DFT results

NiPt$_{3}$Cu$_{12}$ [Im$\bar{3}$m] was studied in r²SCAN, where its crystal density equals 11.95 g cm⁻³, its average nearest-neighbor distance equals 2.552 angstrom, its lattice constant a equals 7.313 angstrom, its Pt–neighbour distance averaged over the 12 closest atoms equals 2.600 angstrom and its Ni–neighbour distance averaged over the 12 closest atoms equals 2.544 angstrom.
Ta$_{2}$NbCo$_{2}$Cu [I4/mmm] was studied in r²SCAN, where its crystal density equals 12.42 g cm⁻³, its average nearest-neighbor distance equals 2.656 angstrom, its lattice constant a equals 3.917 angstrom, its lattice parameter c equals 22.17 angstrom, its Ta–neighbour distance averaged over the 12 closest atoms equals 2.713 angstrom and its Nb–neighbour distance averaged over the 12 closest atoms equals 2.731 angstrom.
Ba$_{4}$Ru$_{4}$As$_{3}$P [I4mm] was studied in r²SCAN, where its crystal density equals 5.816 g cm⁻³, its average nearest-neighbor distance equals 2.691 angstrom, its lattice constant a equals 5.888 angstrom, its lattice parameter c equals 19.92 angstrom, its P–neighbour distance averaged over the 4 closest atoms equals 2.320 angstrom and its As–neighbour distance averaged over the 4 closest atoms equals 2.442 angstrom.
Within r²SCAN, V5MoRu2C2N2 [C2] is found to have a crystal density of 7.704 g cm⁻³, an average nearest-neighbor distance of 2.019 angstrom, a lattice constant a of 5.797 angstrom, a b-axis length of 7.758 angstrom, a lattice parameter c of 5.798 angstrom and a cell angle beta (conventional cell) of 90.27 °.
Mn$_{4}$VFeGe$_{2}$N$_{2}$ [I422] was studied in r²SCAN (remark: doubtful), where its crystal density equals 6.892 g cm⁻³, its average nearest-neighbor distance equals 2.095 angstrom, its lattice constant a equals 5.409 angstrom, its lattice parameter c equals 8.231 angstrom, its Fe–neighbour distance averaged over the 2 closest atoms equals 2.051 angstrom and its V–neighbour distance averaged over the 2 closest atoms equals 2.065 angstrom.
Ga5ScN6 [C2/m] was studied in HSE06, where its crystal density equals 6.796 g cm⁻³, its average nearest-neighbor distance equals 2.076 angstrom, its lattice constant a equals 5.217 angstrom, its b-axis length equals 9.076 angstrom, its lattice parameter c equals 5.216 angstrom and its cell angle beta (conventional cell) equals 109.1 °.
Within HSE06, Rb$_{3}$RhClF$_{5}$ [Cm] is found to have a crystal density of 3.225 g cm⁻³, an average nearest-neighbor distance of 2.252 angstrom, a lattice constant a of 11.30 angstrom, a b-axis length of 6.433 angstrom, a lattice parameter c of 7.046 angstrom and a cell angle beta (conventional cell) of 100.0 °.
Ta$_{8}$SeS$_{3}$ [I4mm] was studied in r²SCAN+D3(BJ), where its crystal density equals 12.95 g cm⁻³, its average nearest-neighbor distance equals 2.602 angstrom, its lattice constant a equals 4.697 angstrom, its lattice parameter c equals 18.86 angstrom, its Se–neighbour distance averaged over the 5 closest atoms equals 2.698 angstrom and its S–neighbour distance averaged over the 5 closest atoms equals 2.562 angstrom.
Within rev-vdW-DF2, AlIn$_{5}$Ga$_{2}$Te$_{2}$Se$_{6}$ [Pm] is found to have a crystal density of 5.191 g cm⁻³, an average nearest-neighbor distance of 2.627 angstrom, a lattice constant a of 6.977 angstrom, a b-axis length of 4.022 angstrom, a lattice parameter c of 16.92 angstrom and a cell angle beta (conventional cell) of 97.94 °.
Li$_{4}$Ba$_{2}$AsP$_{3}$ [Amm2] was studied in GGA-PBEsol, where its crystal density equals 3.894 g cm⁻³, its average nearest-neighbor distance equals 2.639 angstrom, its lattice constant a equals 6.275 angstrom, its b-axis length equals 6.271 angstrom, its lattice parameter c equals 10.19 angstrom and its As–neighbour distance averaged over the 5 closest atoms equals 2.596 angstrom.
Al$_{5}$In$_{3}$Se$_{8}$ [Cm] was studied in r²SCAN+D3(BJ), where its crystal density equals 4.350 g cm⁻³, its average nearest-neighbor distance equals 2.461 angstrom, its lattice constant a equals 34.03 angstrom, its b-axis length equals 3.827 angstrom, its lattice parameter c equals 6.641 angstrom and its cell angle beta (conventional cell) equals 101.2 °.
Within r²SCAN, CrMo$_{2}$Co$_{5}$ [Cmmm] (remark: doubtful) is found to have a crystal density of 9.363 g cm⁻³, an average nearest-neighbor distance of 2.539 angstrom, a lattice constant a of 7.178 angstrom, a b-axis length of 7.197 angstrom, a lattice parameter c of 3.698 angstrom and a Cr–neighbour distance averaged over the 12 closest atoms of 2.564 angstrom.